C₆NbTi₅ (P3̄m1); r2SCAN; lattice parameter along the a axis: 3.083 Å; cell length c: 15.07 Å
Mn4Ir7Ge6 (Im-3m), Fe substituting for Mn, 1 in 8; r2SCAN+rVV10 (remark: not the ground state); average DOS within approximately ±0.4 eV of the Fermi level: 0.475 states/eV per atom; electron spin polarization in an energy window around E_F: 3.77 %; M_tot per cell: 36.93 μB; highest spin magnetic moment among all atomic sites: 4.290 μB